We ran TASK on a near-interface V_W in a-Al2O3/1L WSe2 (3.2 Å from interface 2 on the monolayer WSe2 side, 6-fold Se-coordinated site) (remark: one site in one model; one charge is only metastable; the same calculation in HSE06 missed its lab check) and found that its transition level above valence band of monolayer WSe2 (+1/0) is -0.54 eV.
We ran r2SCAN+rVV10 on an O vacancy in the near-interface region of amorphous HfO2 on a single WSe2 layer (3-coordinated site (all Hf) in amorphous HfO2, 2.5 Å away from interface 1) (remark: one site in one model; one charge is only metastable; the defect moves or rebonds away from this site; a lower structure may be missing; the same calculation in HSE06 missed its lab check) and found that its transition level above valence band of monolayer WSe2 (+2/+1) is 1.99 eV and its transition level above valence band of monolayer WSe2 (+2/0) is 1.67 eV.